compound & functional & remark & result \\
\hline
the reaction Rh(CH2CHCH2)(CO)2* + H* → Rh(CO)2* + CH3CHCH2* on Rh(211) & rev-vdW-DF2 & the saddle is only one stage's, and another may be higher; DFT didn't follow the whole path & Rh-C distance in the transition state (breaking bond) 2.13 Å; C-H distance in the transition state (forming bond) 1.38 Å; magnitude of the transition state's imaginary frequency (rigid slab) 506 cm-1; net Bader charge on the adsorbate in the transition state -0.28 e; zero-point correction to the forward barrier 0.01 eV \\
the reaction Rh(cyclo[CCHCHCHCH])(C2H4)2* → Rh(C2H4)2* + cyclo[CCHCHCHCH]* on Al/Rh-terminated RhAl(110) & rev-vdW-DF2 & - & Rh-C distance in the transition state (breaking bond) 2.33 Å; magnitude of the transition state's imaginary frequency (rigid slab) 86 cm-1; net Bader charge on the adsorbate in the transition state -1.19 e; zero-point correction to the forward barrier 0.01 eV \\